DFT results

## wurtzite AlP in P63mc, #186
DFT (PBEsol) results
formation energy: -0.57 eV per atom
measured: AlP (F-43m): formation enthalpy = -166.5 kJ/mol (single crystal, 298 K)

## TiMoN2 in P-6m2
DFT (PBEsol) results
average volume per atom: 11.2 A^3/atom